Calculated properties

tetragonal N$_{8}$Si$_{5}$Zr [#82]
functional: PET-MAD-S 1.6 (machine-learned potential)
elastic constant C11: 260.2 GPa
elastic constant C12: 303.7 GPa
elastic constant C13: 189.6 GPa
elastic constant C33: 273.3 GPa
elastic constant C44: 127.0 GPa

tetragonal HfMgO$_{3}$ [#99]
functional: SevenNet-0 (machine-learned potential)
remark: doubtful: the cell is unstable against strain in DFT
elastic constant C11: 208.2 GPa
elastic constant C12: 27.77 GPa
elastic constant C13: 87.74 GPa
elastic constant C33: 103.1 GPa
elastic constant C44: -184.7 GPa

hexagonal Cu$_{2}$In$_{2}$NiPd [#187]
functional: PET-OMat-S (machine-learned potential)
elastic constant C11: 22.57 GPa
elastic constant C12: 277.7 GPa
elastic constant C13: 54.11 GPa
elastic constant C33: 229.8 GPa
elastic constant C44: 6.91 GPa

trigonal Au$_{3}$Bi$_{2}$ [#164]
functional: SevenNet-0 (machine-learned potential)
elastic constant C11: 79.04 GPa
elastic constant C12: 82.38 GPa
elastic constant C13: 65.65 GPa
elastic constant C33: 80.64 GPa
elastic constant C44: 5.56 GPa

tetragonal H$_{4}$Li$_{2}$Ni [#139]
functional: MACE-MPA-0+D3(BJ) (machine-learned potential)
elastic constant C11: 112.1 GPa
elastic constant C12: -7.51 GPa
elastic constant C13: 3.96 GPa
elastic constant C33: 66.82 GPa
elastic constant C44: 4.25 GPa

trigonal AgB$_{2}$C$_{2}$Li [#164]
functional: PET-OMat-S (machine-learned potential)
elastic constant C11: 561.1 GPa
elastic constant C12: 101.3 GPa
elastic constant C13: 45.81 GPa
elastic constant C33: 176.8 GPa
elastic constant C44: -53.31 GPa

trigonal Al$_{3}$CuNiPt [#156]
functional: EAM (force field)
elastic constant C11: 140.4 GPa
elastic constant C12: 83.43 GPa
elastic constant C13: 59.95 GPa
elastic constant C33: 181.9 GPa
elastic constant C44: 10.52 GPa

body-centered cubic Ti
functional: DFT-LDA
remark: doubtful: the cell is unstable against strain in DFT
elastic constant C11: 109.9 GPa
elastic constant C12: 124.5 GPa
elastic constant C44: 34.33 GPa